Calculated properties

Within PBEsol+U, Sr2ZrTiO6 (strontium zirconium titanium oxide) (I4/m, #87) (remark: doubtful: it includes the strain energy of another functional's geometry) is found to have an energy of mixing ΔE_mix (reference states: SrTiO3 and SrZrO3, both in space group I4/mcm) of 3.036 meV/atom.